First-principles data

When ZrPd3Zn2 in P-3m1, No. 164 is calculated with DFT-r2SCAN, the G-modulus is 17.9 GPa, the E-modulus is 51.6 GPa, the ν is 0.44, the crystal density is 9.64 g/cm³, the bulk modulus under hydrostatic loading is 153 GPa and the A_U is 33.

We ran r2SCAN+rVV10 on ZnIn2SnSb4 in I-42m, No. 121 and found that its G-modulus is 24.4 GPa, its E-modulus is 62.6 GPa, its ν is 0.28, its crystal density is 5.69 g/cm³, its bulk modulus under hydrostatic loading is 47.7 GPa and its A_U is 0.59.